First-principles data

Task: estimate the GGA-PBEsol result for Ti2SrBaO6 (space group Pm, No. 6) (under biaxial strain of +2.4% in the (100) plane) (remark: doubtful).
Answer: min. Sr–1NN distance 2.670 Å